DFT results

With r2SCAN on HSE06 geometries, we obtain for a substitutional tungsten atom (W_{C}) in diamond (C) (charge +1, spin 1/2, about D2d symmetry, nucleus: C with 3 C at 1.50 to 1.52 Å and 1 W at 1.86 Å, 1.86 Å from the atom with the most spin, mean of 4 alike) (remark: in a test radical the isotropic part was over 25% off the all-electron value) an isotropic ¹³C hyperfine coupling a of -12.7 MHz and an axial ¹³C hyperfine coupling b (A∥ = a + 2b) of -0.81 MHz.
With PBEsol on HSE06 geometries, we obtain for a chlorine–aluminum defect pair (Cl_{C}–Al_{Si}) in 4H-SiC (4H polytype, charge -1, spin 1/2, on the hexagonal site of C and the quasi-cubic site of Si, about C1 symmetry, nucleus: C with 4 Si at 1.88 to 1.89 Å, 4.39 Å from the atom with the most spin, mean of 2 alike) an isotropic ¹³C hyperfine coupling a of 26.4 MHz, an axial ¹³C hyperfine coupling b (A∥ = a + 2b) of 1.18 MHz and a net spin on the atom (in its Voronoi cell) of 0.015 electrons.